First-principles data

* β-Ga2O3 (space group C2/m) doped with 9.5×10²⁰ cm⁻³ Ta substituting for 2.5% of the Ga, periodically repeated neutral dopants, site with 6 O neighbors, r2SCAN lattice constants of the pristine host, no SOC: TASK on r2SCAN geometries (remark: not checked against measurements) EF − EC (rigid-band approximation, undoped host at the same electron concentration) 0.971 eV, Fermi-level DOS of the undoped crystal in the rigid-band approximation (RBA) at the same electron density n 1.8e+21 per eV per cm³
* InP (F-43m) with Te on 3.7% of the P sites (7.3×10²⁰ cm⁻³), periodic array of neutral dopants, at the undoped r2SCAN+rVV10 lattice, no spin-orbit coupling: DFT-r2SCAN (remark: not checked against measurements) EF − EC (rigid-band approximation, undoped host at the same electron concentration) 0.949 eV, Fermi-level DOS of the undoped crystal in the rigid-band approximation (RBA) at the same electron density n 4.5e+21 per eV per cm³
* bulk InAs (F-43m) in which S substitutes for 6.25% of the As (N_S = 1.1×10²¹ cm⁻³), ordered doping with neutral centers, lattice parameters constrained to undoped r2SCAN+rVV10 values, excluding spin-orbit coupling: DFT-r2SCAN (remark: not checked against measurements; the sampled k-points may miss some valleys) EF − EC (undoped host with the same number of electrons in jellium) 1.451 eV
* 3C-SiC (space group F-43m) doped with 1.8×10²¹ cm⁻³ As occupying 3.7% of the C sites, neutral dopants on a regular lattice, r2SCAN cell of the dopant-free crystal, SOC off: TASK on r2SCAN geometries (remark: not checked against measurements) EF − EC (rigid-band approximation, undoped host at the same electron concentration) 0.761 eV, Fermi-level DOS of the undoped crystal in the rigid-band approximation (RBA) at the same electron density n 4e+21 per eV per cm³
* GaAs (F-43m) with Te on 3.12% of the As sites (6.9×10²⁰ cm⁻³), periodic array of neutral dopants, at the undoped r2SCAN lattice, no spin-orbit coupling: TASK on r2SCAN geometries (remark: not checked against measurements; the sampled k-points may miss some valleys) EF − EC (undoped host with the same number of electrons in jellium) 0.654 eV
* In2O3 (Ia-3) with Sn on 3.12% of the In sites (9.5×10²⁰ cm⁻³), periodic array of neutral dopants, site beside 6 O, at the undoped r2SCAN lattice, site symmetry -3, no spin-orbit coupling: DFT-r2SCAN (remark: not checked against measurements; another form is close in energy, and other methods may prefer it) EF − EC (undoped host with the same number of electrons in jellium) 1.212 eV
* ZnO:Si (P6₃mc) with [Si] = 5.9×10²⁰ cm⁻³ (1.39% of Zn sites), neutral dopants on a regular lattice, r2SCAN cell of the dopant-free crystal, SOC off: TASK on r2SCAN geometries (remark: not checked against measurements) EF − EC (rigid-band approximation, undoped host at the same electron concentration) 1.139 eV, Fermi-level DOS of the undoped crystal in the rigid-band approximation (RBA) at the same electron density n 2e+21 per eV per cm³
* GaAs (F-43m) with Si on 3.7% of the Ga sites (8.1×10²⁰ cm⁻³), periodic array of neutral dopants, at the undoped r2SCAN lattice, no spin-orbit coupling: TASK on r2SCAN geometries (remark: not checked against measurements; the sampled k-points may miss some valleys) Fermi level position above the CBM 0.687 eV
* Si3Ge in the P-4m2 structure with 2.08% substitution of Ge by Sb (2.5×10²⁰ cm⁻³), periodically doped ordered alloy, neutral impurities, r2SCAN cell parameters from before doping, excluding SOC: DFT-r2SCAN (remark: not checked against measurements; the sampled k-points may miss some valleys) Fermi level position above the CBM 0.257 eV
* ZnO:In (P6₃mc) with [In] = 8.8×10²⁰ cm⁻³ (2.08% of Zn sites), neutral dopants on a regular lattice, r2SCAN cell of the dopant-free crystal, SOC off: LAK on r2SCAN geometries (remark: not checked against measurements) Fermi level position above the CBM 1.001 eV
* ZnO (P63mc) with In on 1.39% of the Zn sites (5.9×10²⁰ cm⁻³), periodic array of neutral dopants, at the undoped r2SCAN lattice, no spin-orbit coupling: DFT-r2SCAN (remark: not checked against measurements) Fermi level position above the CBM 0.855 eV
* InGaZnO4 (R3m) with Y on 25% of the Zn sites (3.1×10²¹ cm⁻³), crystal with Ga and Zn in separate layers, periodic array of neutral dopants, at the undoped r2SCAN lattice, no spin-orbit coupling: LAK on r2SCAN geometries (remark: not checked against measurements) EF − EC (undoped host with the same number of electrons in jellium) 1.961 eV
* F-43m GaAs host with sulfur incorporated at 3.12% of the arsenic lattice positions (6.9×10²⁰ cm⁻³), neutral dopants on a regular lattice, r2SCAN cell of the dopant-free crystal, SOC off: LAK on r2SCAN geometries (remark: not checked against measurements; the sampled k-points may miss some valleys) Fermi level position above the CBM 0.641 eV
* 1.3×10²¹ cm⁻³ As-doped SiC (polytype 4H, P63mc, C-site dopant fraction 2.78%), neutral dopants periodically arranged on hexagonal sites (4 Si neighbors, symmetry 3m), undoped lattice constants from r2SCAN, SOC omitted: LAK on r2SCAN geometries (remark: not checked against measurements; another form is close in energy, and other methods may prefer it) EF − EC (undoped host with the same number of electrons in jellium) 0.372 eV
* Ge-doped InGaZnO4 (R3m, 25% of Ga sites substituted, 3.1×10²¹ cm⁻³), crystal with separate Ga and Zn layers, neutral dopants in a periodic supercell, undoped r2SCAN lattice parameters, without SOC: LAK on r2SCAN geometries (remark: not checked against measurements; the Fermi level is uncertain) Fermi level position above the CBM 1.924 eV
* In2O3 (space group Ia-3) with 6.25% of the In atoms replaced by Si (1.9×10²¹ cm⁻³), neutral impurity under periodic boundary conditions, site surrounded by 6 O, site-symmetry group -3, cell held at the undoped r2SCAN lattice, without spin-orbit coupling: TASK on r2SCAN geometries (remark: not checked against measurements; another form is close in energy, and other methods may prefer it) EF − EC (undoped host with the same number of electrons in jellium) 1.611 eV
* InGaZnO4 (R3m) with Zr on 6.25% of the In sites (7.7×10²⁰ cm⁻³), crystal with Ga and Zn in separate layers, periodic array of neutral dopants, at the undoped r2SCAN lattice, no spin-orbit coupling: DFT-r2SCAN (remark: not checked against measurements) EF − EC (rigid-band approximation, undoped host at the same electron concentration) 1.000 eV, Fermi-level DOS of the undoped crystal in the rigid-band approximation (RBA) at the same electron density n 1.5e+21 per eV per cm³
* 3C-SiC (F-43m) with Sb on 6.25% of the Si sites (3.0×10²¹ cm⁻³), periodic array of neutral dopants, at the undoped r2SCAN lattice, no spin-orbit coupling: DFT-r2SCAN (remark: not checked against measurements) EF − EC (undoped host with the same number of electrons in jellium) 0.963 eV
* β-Ga2O3 (C2/m) with Ge on 1.67% of the Ga sites (6.3×10²⁰ cm⁻³), periodic array of neutral dopants, site beside 4 O, at the undoped r2SCAN lattice, site symmetry m, no spin-orbit coupling: DFT-r2SCAN (remark: not checked against measurements; another form is close in energy, and other methods may prefer it) EF − EC (rigid-band approximation, undoped host at the same electron concentration) 0.838 eV, Fermi-level DOS of the undoped crystal in the rigid-band approximation (RBA) at the same electron density n 1.4e+21 per eV per cm³
* ZnO (P63mc) with Zr on 2.78% of the Zn sites (1.2×10²¹ cm⁻³), periodic array of neutral dopants, at the undoped r2SCAN lattice, no spin-orbit coupling: HSE06 on r2SCAN geometries (remark: not checked against measurements) Fermi level position above the CBM 1.702 eV
* F-doped InGaZnO4 (R3m, 2.78% of O sites substituted, 1.4×10²¹ cm⁻³), crystal with Ga and Zn in separate layers, periodic array of neutral dopants, site beside 1 Ga and 3 Zn, at the undoped r2SCAN lattice, site symmetry m, no spin-orbit coupling: HSE06 on r2SCAN geometries (remark: not checked against measurements; another form is close in energy, and other methods may prefer it) EF − EC (undoped host with the same number of electrons in jellium) 1.374 eV
* Si (Fd-3m) with Bi on 1.56% of the Si sites (7.7×10²⁰ cm⁻³), periodic array of neutral dopants, at the undoped r2SCAN lattice, no spin-orbit coupling: LAK on r2SCAN geometries (remark: not checked against measurements) EF − EC (rigid-band approximation, undoped host at the same electron concentration) 0.233 eV, Fermi-level DOS of the undoped crystal in the rigid-band approximation (RBA) at the same electron density n 6.1e+21 per eV per cm³
* ZnO:F (P63mc, [F] = 2.6×10²¹ cm⁻³, 6.25% of O sites), neutral dopants on a regular lattice, r2SCAN cell of the dopant-free crystal, SOC off: TASK on r2SCAN geometries (remark: not checked against measurements) Fermi level position above the CBM 1.681 eV
* Zn-site-doped InGaZnO4 (R3m, Ti/(Ti + Zn) = 6.25 at.%, N_Ti = 7.7×10²⁰ cm⁻³), crystal with separate Ga and Zn layers, neutral dopants in a periodic supercell, undoped r2SCAN lattice parameters, without SOC: DFT-r2SCAN (remark: not checked against measurements) EF − EC (rigid-band approximation, undoped host at the same electron concentration) 1.415 eV, Fermi-level DOS of the undoped crystal in the rigid-band approximation (RBA) at the same electron density n 2.2e+21 per eV per cm³
* tetragonal SnO2 (P42/mnm) with 2.08% of the O atoms replaced by Cl (1.1×10²¹ cm⁻³), periodic doping, neutral dopants in a C2v configuration, cell held at the pristine r2SCAN size and shape, no spin-orbit interaction: TASK on r2SCAN geometries (remark: not checked against measurements; another form is close in energy, and other methods may prefer it) Fermi level position above the CBM 1.204 eV
* Ge (Fd-3m) substitutionally doped with 1.4×10²¹ cm⁻³ P (3.12 at.%), periodic charge-neutral doping, pristine r2SCAN lattice constants, SOC not included, using the L-valley conduction band edge: LAK on r2SCAN geometries (remark: not checked against measurements; the Fermi level is uncertain; the sampled k-points may miss some valleys) Fermi level position above the CBM 0.485 eV
* β-Ga2O3 (space group C2/m) doped with 9.5×10²⁰ cm⁻³ Ge substituting for 2.5% of the Ga, uncharged dopants in a regular array, each next to 4 oxygen atoms, r2SCAN lattice as before doping, mirror-only site symmetry, SOC ignored: HSE06 on r2SCAN geometries (remark: not checked against measurements; another form is close in energy, and other methods may prefer it) EF − EC (undoped host with the same number of electrons in jellium) 1.071 eV
* F-43m SiGe host with bismuth incorporated at 3.12% of the silicon lattice positions (7.3×10²⁰ cm⁻³), periodically doped ordered alloy, neutral impurities, r2SCAN cell parameters from before doping, excluding SOC: LAK on r2SCAN geometries (remark: not checked against measurements) EF − EC (undoped host with the same number of electrons in jellium) 0.226 eV
* bulk SiGe (F-43m) in which Bi substitutes for 6.25% of the Ge (N_Bi = 1.5×10²¹ cm⁻³), periodically doped ordered alloy, neutral impurities, r2SCAN cell parameters from before doping, excluding SOC: LAK on r2SCAN geometries (remark: not checked against measurements; the sampled k-points may miss some valleys) EF − EC (undoped host with the same number of electrons in jellium) 0.348 eV
* 4H-SiC (P63mc) with As on 1.56% of the Si sites (7.6×10²⁰ cm⁻³), periodic array of neutral dopants, site beside 4 C (quasi-cubic), at the undoped r2SCAN lattice, site symmetry 3m, no spin-orbit coupling: TASK on r2SCAN geometries (remark: not checked against measurements; another form is close in energy, and other methods may prefer it) EF − EC (rigid-band approximation, undoped host at the same electron concentration) 0.336 eV, Fermi-level DOS of the undoped crystal in the rigid-band approximation (RBA) at the same electron density n 5.2e+21 per eV per cm³
* F-43m SiGe host with antimony incorporated at 3.12% of the silicon lattice positions (7.3×10²⁰ cm⁻³), periodically doped ordered alloy, neutral impurities, r2SCAN cell parameters from before doping, excluding SOC: HSE06 on r2SCAN geometries (remark: not checked against measurements) EF − EC (rigid-band approximation, undoped host at the same electron concentration) 0.242 eV, Fermi-level DOS of the undoped crystal in the rigid-band approximation (RBA) at the same electron density n 4.8e+21 per eV per cm³
* Si3Ge (P-4m2) with Bi on 12.5% of the Ge sites (1.5×10²¹ cm⁻³), ordered alloy, periodic array of neutral dopants, at the undoped r2SCAN lattice, no spin-orbit coupling: LAK on r2SCAN geometries (remark: not checked against measurements; the sampled k-points may miss some valleys) EF − EC (undoped host with the same number of electrons in jellium) 0.492 eV